First-principles data

Crystal, System, Theory, Remark, Energy with respect to 0.25 SrTiO₃ + 0.75 BaTiO₃ in their perovskite phases [meV per formula unit]
perovskite-type SrTiO₃/BaTiO₃ superlattice with (001) interfaces, "1 and 3 cation planes in turn, stress-free", HSE06 on r2SCAN+rVV10 geometries, not checked against measurements, 13.6
perovskite cell of 8 SrTiO₃ units with 6 of its strontium atoms replaced by barium, "one quasi-random cell, stress-free", HSE06 on r2SCAN+rVV10 geometries, not checked against measurements, 16.1